DFT results

Formula, Functional, Remark, Barrier to pass through the sheet from where it lands (from above) [eV], Barrier to pass through the sheet from where it lands (from below) [eV]
"lone iridium adatom on suspended monolayer 1H-MoS2 with one Mo and three of its coordinating S atoms missing, cut from the upper surface", rev-vdW-DF2 on r²SCAN+rVV10 geometries, not checked against measurements; the top is a crossing of two electronic states; leaving the opening costs more, 0.01, 0.04